DFT results

We ran r2SCAN+rVV10 on the (001) surface of orthorhombic SeO₂ (space group P2₁2₁2₁) (top layer O, then Se, from the bulk band edges) and found that its valence band maximum below the vacuum level is 8.61 eV. When the S vacancy in 10H-ZnS (lattice site 2a (0 0 0.28), growth environment most favourable for its incorporation) is calculated with r2SCAN with HSE06 band edges, the energy of defect formation with the Fermi level at the gap centre is 2.03 eV.